Computed values

compound, space group, system, method, remark, EA [eV]
As2Se3, R-3m, "sheet, 2 layers", DFT-LDA, -, 5.01
NaYAsBr, R3m, "(11-20) surface, 16.5 Å film", HSE06@PBE, -, 2.26
Y2TeO6, R-3, "(10-11) surface, 14.7 Å film", GGA-PBE, -, 3.12
beta-Ga2Se3, Cc, "(010) surface, 17.5 Å film", GGA-PBEsol, -, 4.11
β-YPS (110) surface, "C2/m, #12", film thickness 10.7 Å, HSE06@PBE, -, 1.71
ordered Ga0.8Al0.2P (100) surface, "Imm2, #44", film thickness 5.8 Å, revPBE, -, 4.85
ordered GaSe0.5S0.5, -, "neutral S-on-Se antisite (S_Se) in a sheet, 36 atoms per supercell", r²SCAN+D3(BJ), doubtful, 3.52
ZrSiO4, I-4m2, "(100) surface, 9.3 Å film", GGA-PBEsol, -, 2.64